DFT results

Hf3Bi (space group I-4) was studied in DFT-r2SCAN, where its density equals 13.38 g/cm³, its energy above competing phases equals 4 meV/atom, its cohesive energy equals 5.55 eV/atom and its states at Fermi level equals 0.60 per eV per atom.
C1 Nb2 Pb1 (space group P63/mmc, hexagonal) was studied in DFT-r2SCAN, where its density equals 10.09 g/cm³, its cohesive energy equals 6.18 eV/atom and its states at Fermi level equals 0.447 per eV per atom.
AgMgBeAlTe4 (space group I-4) was studied in r2SCAN+rVV10, where its density equals 4.89 g/cm³ and its cohesive energy equals 3.35 eV/atom.
Au1 Cu1 O2 (space group P21/c, monoclinic) was studied in r2SCAN+U, where its density equals 9.29 g/cm³ and its energy above competing phases equals 112 meV/atom.
Al2 Ge1 Pa1 (space group P4/mmm, tetragonal) was studied in DFT-r2SCAN, where its density equals 7.62 g/cm³, its energy above competing phases equals 8 meV/atom, its cohesive energy equals 4.69 eV/atom and its states at Fermi level equals 0.95 per eV per atom.
Within r2SCAN+rVV10, Ge2 Li2 Mg1 Te4 (space group R-3m, rhombohedral) is found to have a density of 5.09 g/cm³ and a cohesive energy of 3.13 eV/atom.
Within DFT-r2SCAN, Ba1 O24 Sn3 Sr4 Ti8 (space group Pmm2, orthorhombic) is found to have a density of 5.05 g/cm³ and a cohesive energy of 6.19 eV/atom.
Within r2SCAN+U, Ca1 O4 V2 (space group I41/a, tetragonal) is found to have a density of 4.18 g/cm³ and an energy above competing phases of 71 meV/atom.